According to r²SCAN, a (10-10) film of Ag2 Ga2 Mg1 Sr1 (approximately 12 Å thick, with Au on the outermost Ag sites) has a theoretical band gap of 0.0 eV.
At the HSE06 level, the Ge1 Sc1 Se1(1 0 0) surface [P4/nmm] (11.0 Å thin film) shows a theoretical band gap of 0.0 eV.
At the HSE03 level, the Cu1 Fe1 Zr3(1 0 0) surface [C2/m] (3.9 Å thin film) shows a theoretical band gap of 0.0 eV.
At the PBEsol level, the (110) surface of Pb2CdSnTe4 [P4mm] (6.3 Å film) shows a theoretical band gap of 0.2 eV.
At the HSE06 level, the Al1 Au1 Ni1 Zr1(10$\bar{1}$0) surface [P$\bar{3}$m1] (14.7 Å thin film) shows a theoretical band gap of 0.0 eV.
According to HSE06, Al3 As1 B1 Ga2 Sb5 [Cm] has a theoretical band gap of 0.7 eV.
At the LDA level, the Cu4 Ni1 Pt4(0 0 1) surface [I4/mmm] (3.7 Å thin film) shows a theoretical band gap of 0.0 eV.
According to HSE06, the As1 Fr1 Zn1(11$\bar{2}$0) surface [P$\bar{6}$m2] (10.6 Å thin film) has a theoretical band gap of 1.3 eV.